Simulation summary

compound; symmetry; system; method; remark; result
aqueous-phase oxidation of the Ge-H bond in the Ge(GeH₃)₃-H cluster model of Ge by the HO₂⁻ anion; -; 3 further explicit waters, etchant at 1 mol/L, one-step oxidation; ωB97M-V/SMD//B3LYP-D4; this method missed its lab check; "ΔG_RC relative to isolated reactants (T = 25 °C) 14.1 kJ/mol; G(product complex) − G(separated reactants) at 25 °C -329.7 kJ/mol"
a-InGaZnO (In:Ga:Zn = 1:2:1); -; "Ga atom (bonded to 4 O; 2.39 Å from the defect) at interstitial H (charge +1; as a hydroxyl; nearest metals Zn at 2.4 Å, Ga at 2.4 Å, In at 2.4 Å, Ga at 2.8 Å and In at 2.8 Å)"; LAK on r2SCAN geometries; "such values missed their lab check; a learned potential made the glass"; C_Q (e²qQ/h) of ⁷¹Ga 20.4 MHz
C₂H₄ adsorbed on the (010) surface of ScSi with mixed Sc/Si termination (lattice parameters c < a < b); -; -; optB88-vdW//rev-vdW-DF2; the same calculation in rev-vdW-DF2 missed its lab check on binding energies; "harmonic Gibbs free energy of adsorption at 10 Pa and 200 °C 0.16 eV; harmonic Gibbs free energy of adsorption at 10 Pa and 300 °C 0.40 eV; harmonic Gibbs free energy of adsorption at 10 Pa and 400 °C 0.63 eV"
trilayer MoSe₂–WSe₂–MoSe₂ stacked AbA–BcB–AbA from the bottom up; -; sites lettered from the bottom, anions in capitals, strained to a common lattice; r2SCAN+rVV10; not checked against measurements; "a-axis lattice constant 3.303 Å; biaxial strain ε applied to the MoSe₂ layer 0.01 %; biaxial strain ε applied to the WSe₂ layer -0.02 %; binding energy per interface between layers 21.47 meV/Å^2; change in electrostatic potential from the bottom vacuum to the top vacuum 0.0 mV; vertical 2D polarization (up is positive) 0.000 pC/m"
reaction Ru(cyclo[C(C(CH3)2)CHCHC(CH3)CHCH])* → Ru* + cyclo[C(C(CH3)2)CHCHC(CH3)CHCH]* on Ru(10-11); -; -; rev-vdW-DF2; this method missed its lab check; activation energy from the adsorbed reactant 1.25 eV
an isolated pair of neutral N and Lu atoms; -; lowest electronic state found, positive if the Lu end is positive; scalar-relativistic r2SCAN; -; "permanent dipole moment (PDM) at R = 0.2 Å 0.67 D; permanent dipole moment (PDM) at R = 0.25 Å 0.79 D; permanent dipole moment (PDM) at R = 0.3 Å 0.81 D; permanent dipole moment (PDM) at R = 0.35 Å 0.44 D; permanent dipole moment (PDM) at R = 0.4 Å -0.26 D; permanent dipole moment (PDM) at R = 0.45 Å -0.70 D"
monoclinic HfO2; P21/c; S on O's site next to Si on Hf's site, charge 0, at a 4-fold site of O, C1 symmetry, local vibrational mode: the only one, mainly a stretch of O-Si; HSE06 at r2SCAN's lattice; "its lab check passed, but had no case like this; may lie within the host's longitudinal optical band"; harmonic wavenumber 859 cm⁻¹
NH₃* + Cl* -> NH₂* + HCl* step on the Ru/Si-terminated CsCl-type RuSi(110) slab; -; -; RPBE//rev-vdW-DF2; not checked against measurements; ΔE_rxn (species adsorbed separately) 1.19 eV
iridium; -; (110) top surface, current in that plane and perpendicular to [1-10], single crystal with fully diffuse surfaces; r2SCAN + a Boltzmann size-effect model; -; "295 K resistivity of a 5 nm-thick film 9.55 μΩ·cm; 295 K resistivity of a 10 nm-thick film 7.02 μΩ·cm; 295 K resistivity of a 20 nm-thick film 5.75 μΩ·cm"
gaseous Bi(SiH3); -; name: (silyl)bismuth; binary-encounter-Bethe (BEB) theory on Hartree-Fock orbitals with an ωB97M-V threshold; not checked against measurements; "electron-impact ionization rate constant (Maxwellian EEDF, T_e = 2 eV) 1.3e-15 m³/s; electron-impact ionization rate constant (Maxwellian EEDF, T_e = 3 eV) 6.7e-15 m³/s; electron-impact ionization rate constant (Maxwellian EEDF, T_e = 5 eV) 2.9e-14 m³/s; electron-impact ionization rate constant (Maxwellian EEDF, T_e = 10 eV) 1.1e-13 m³/s"
methylated amorphous SiO₂ with 2.8 Si-CH₃/nm² and 1.4 OH/nm² (model of SiOCH); -; "tetrakis(dimethylamido)hafnium adsorbed on a full inhibitor layer of bis(dimethylamino)dimethylsilane (bound by SiMe2(NMe2)2 + H* → SiC4H12N* + C2H7N; 0.7 per nm²), 1.45 nm² cell"; ωB97M-V//r2SCAN+rVV10; "not checked against measurements; one patch of a glass that a learned potential made; the slab may have a lower form"; molecular ΔE_ads (negative for binding) -0.93 eV
silicon; -; H-C pair (Hᵢ–C_Si), charge +1, C3v symmetry, local vibrational mode: the 3rd highest of 4, 2-fold degenerate; RPBE at r2SCAN's lattice; -; harmonic mode frequency ω at a supercell size of 64 sites 609 cm⁻¹
beta-Si3N4; P63/m; P on N's site, charge -1, spin 1/2, on the N site with 3 Si at a mean 1.74 Å, about C1 symmetry, nucleus: P with 3 Si at 2.08 to 2.18 Å, part of the defect, 2.18 Å from the atom with the most spin; r2SCAN on HSE06 geometries; this charge is never the stable one; net spin within the atom's Voronoi cell 0.005 electrons
4H-SiC:Sb (P63mc, [Sb] = 3.0×10²¹ cm⁻³, 6.25% of C sites); -; periodic array of neutral dopants, site beside 4 Si (hexagonal), at the undoped r2SCAN lattice, site symmetry 3m, no spin-orbit coupling; TASK on r2SCAN geometries; "not checked against measurements; another form is close in energy, and other methods may prefer it; the valence band edge is ill-defined"; "calculated mean energy of the second-lowest minority-spin impurity band in the gap (above the valence band edge) 1.13 eV; calculated bottom of the second-lowest minority-spin impurity band in the gap (above the valence band edge) 0.070 eV; calculated top of the second-lowest minority-spin impurity band in the gap (above the valence band edge) 1.98 eV; filling of the second-lowest minority-spin impurity band in the gap 99 %; share on Sb of the second-lowest minority-spin impurity band in the gap 43 %; weight of the second-lowest minority-spin in-gap impurity band on the atoms neighboring Sb 20 %"
gaseous ZrCl3(NC4H8); -; name: trichloro(pyrrolidino)zirconium; binary-encounter-Bethe (BEB) theory on Hartree-Fock orbitals with an ωB97M-V threshold; "not checked against measurements; Hartree-Fock's electronic state may differ from DFT's"; "maximum total electron-impact ionization cross section 23.9 Å²; electron impact energy at maximum σ_ion 76 eV"
InGaZnO₄ in a low-density amorphous state at 4.75 g/cm³; -; "H atom (of a hydroxyl; nearest O at 0.967 and 2.21 Å; its O has Zn at 2.12 Å (which has 3 O), In at 2.18 Å (5 O), In at 2.32 Å (5 O)) at interstitial H (charge -1; as a hydroxyl; nearest metals In at 2.5 Å, Zn at 2.6 Å, In at 2.8 Å, Zn at 2.8 Å and Zn at 2.8 Å)"; HSE06 on r2SCAN geometries; "such values missed their lab check, which had only other elements; a learned potential made the glass; metals trap two of the electrons, and in HSE06 such forms are almost never as stable as charge +1; includes a lasting rearrangement of the glass"; "²H quadrupole coupling constant C_Q 0.301 MHz; quadrupole asymmetry parameter η 0.01"
TiAl with an amorphous structure; -; melt-quenched, atoms at rest; r2SCAN + Kubo-Greenwood on PBEsol geometries; "this method missed its lab check on glasses; a learned potential made the glass"; residual dc resistivity 194 μΩ·cm
boron nitride; F4̄3m; vacancy-O pair (Vac_B–O_N), in its lowest form at each charge; HSE06; not checked against measurements; "Fermi level above E_V at which the stable charge state changes between 0 and -1, for a hydrostatic volume change of -1.5% 2.266 eV; Fermi level above E_V at which the stable charge state changes between 0 and -1, for a hydrostatic volume change of +1.5% 2.231 eV; ε(0/-1) − E_VBM at +2% (001) biaxial strain, lowest-energy orientation 1.977 eV; CTL (0/-1) from the valence band edge at -1% strain, [110] uniaxial loading, most favourable orientation 2.186 eV; CTL (0/-1) from the valence band edge at +1% strain, [110] uniaxial loading, most favourable orientation 2.186 eV"
gaseous Ir(C2H4)2⁺; -; singlet, cation of: bis(ethylene)iridium; B2GP-PLYP-D3(BJ)//ωB97X-D3(BJ); "a ground state's spin is unsure; the ion may have a lower form"; S–T gap E_triplet − E_singlet (without ZPVE) 0.49 eV
V_O in a-In-Ga-Zn-O (In:Ga:Zn = 5:1:6); -; 162-atom sample no. 5; r2SCAN; "a learned potential made the glass; not checked against measurements"; activation energy for long-range migration out of the deepest trap site, charge +2 1.05 eV
a-InGaZnO (In:Ga:Zn = 1:4:1); -; "O atom (bonded to 1 In and 2 Ga; 2.40 Å from the defect) at interstitial H (charge -1; as a hydroxyl; nearest metals Ga at 2.4 Å, Ga at 2.4 Å, Ga at 2.5 Å, In at 2.7 Å and In at 2.9 Å)"; LAK on r2SCAN geometries; "such values missed their lab check; a learned potential made the glass; metals trap two of the electrons, and in HSE06 such forms are almost never as stable as charge +1; includes a lasting rearrangement of the glass"; ¹⁷O quadrupole coupling constant (C_Q) 5.59 MHz
wurtzite AlN:Mg,Hf (12.5 cation% Mg, 12.5 cation% Hf, dopants filling adjacent basal cation planes sequentially); -; stress-free, Al36Mg6Hf6N48 cell; r2SCAN+rVV10; -; "density ρ 4.421 g/cc; effective polar phonon frequency perpendicular to c 622 cm⁻¹; effective polar optical phonon frequency parallel to the c axis 591 cm⁻¹"
anion-substituted WZ AlN ([P] = 8.33% of anions); -; stress-free, Al48P4N44 cell; r2SCAN+rVV10; -; "V per cation 22.00 Å³; ratio of the c to the a lattice parameter 1.600; u_avg (wurtzite internal parameter) 0.3824"
bare CoSi₂(111) slab whose topmost trilayer is Si–Co–Si; -; "surface Co atom (bonded to 7 Si, and to Mo of the adsorbate; 0.6 Å below the adsorbate-free surface's top heavy atom) beside reacted Mo(CO)6 (split into C5MoO5 (on Co and Si) and CO (on Co)), coverage 0.91 per nm²"; r2SCAN+rVV10; other products may be lower; "minimum Co–Si bond length 2.21 Å; longest Co-Si bond distance 2.33 Å; distance from surface Co to the bonded Mo atom of the adsorbate 2.98 Å"
hydroxylated monoclinic ZrO₂(001) (7.5 bridging OH per nm²) with adsorbed SiCl₄; -; coverage 0.93 per nm², intact; r2SCAN+rVV10; not checked against measurements; adsorption energy E_ads (negative = exothermic) -1.65 eV
amorphous indium zinc oxide with an atomic In:Zn ratio of 1:5; -; "Zn atom (bonded to 5 O; to 4 O without the defect; 3.60 Å from the defect) at an O vacancy holding one H (charge -1; as H on metal; the missing O was bonded to 4 Zn; nearest metals Zn at 1.8 Å, Zn at 1.9 Å, Zn at 2.2 Å, Zn at 2.8 Å and Zn at 3.4 Å)"; LAK on r2SCAN geometries; "such values missed their lab check; a learned potential made the glass; it may ionize in a larger cell; metals trap two of the electrons, and in HSE06 such forms are almost never as stable as charge +1"; electric quadrupole interaction constant C_Q(⁶⁷Zn) 21.1 MHz
gaseous Ag(PMe3); -; name: (trimethylphosphine)silver; ωB97M-V//ωB97X-D3(BJ); not checked against measurements; "vertical ionisation energy (VIE) 5.04 eV; adiabatic ionization energy 4.99 eV; vertical electron affinity (VEA) 0.01 eV; AEA (anion consists of loosely bound fragments) 0.88 eV; E(neutral) − E(anion) at the optimised anion geometry (weakly bound fragments) 1.28 eV"
w-GaN; -; stress-free; LDA; the same calculation in r2SCAN+rVV10 missed its lab check; "ε_∞ perpendicular to c 5.64; ε∞ (E ∥ c) 5.82"
SrAu₃In₃; Pmmn; r2SCAN structure, axes a < b < c; HSE06; -; "Sharvin conductance per unit area through the (001) plane 0.343 ×10¹⁵ S/m²; Sharvin conductance per unit area through the (100) plane 0.487 ×10¹⁵ S/m²; Sharvin conductance per unit area through the (010) plane 0.404 ×10¹⁵ S/m²; Sharvin conductance per unit area through the (110) plane 0.466 ×10¹⁵ S/m²; Sharvin conductance per unit area through the (101) plane 0.463 ×10¹⁵ S/m²; Sharvin conductance per unit area through the (011) plane 0.380 ×10¹⁵ S/m²"
Si dangling bond back-bonded to two N and one O near the Si₄O₅N₂/Si(001) interface; -; 4.1 Å into the amorphous Si4O5N2 from interface 1, total charge 0, reaction: Si-F + H2O → Si-OH + HF; RPBE + transition-state theory with a kT/h prefactor; "one path at one site in one model; an end point may not be fully relaxed; the path dips below its end; the products have a lower arrangement; not checked against measurements"; "log10 of the ZPE-corrected reverse rate constant in s⁻¹ at 125 °C 2.4; log10 of the ZPE-corrected reverse rate constant in s⁻¹ at 400 °C 6.9"
reaction ReO₂Br(g) + e⁻ → ReOBr⁺(g) + O(g) + 2e⁻; -; -; PBE0-D3(BJ)//ωB97X-D3(BJ); not checked against measurements; thermochemical threshold at 0 K 15.35 eV
amorphous indium zinc oxide with an atomic In:Zn ratio of 5:1; -; "O atom (bonded to 3 In; 3.64 Å from the defect) at an O vacancy holding one H (charge +1; as H on metal; the missing O was bonded to 4 In; nearest metals In at 2.0 Å, In at 2.2 Å, In at 2.8 Å, In at 3.0 Å and In at 3.6 Å)"; LAK on r2SCAN geometries; "such values missed their lab check; a learned potential made the glass"; ¹⁷O quadrupole coupling constant (C_Q) 3.34 MHz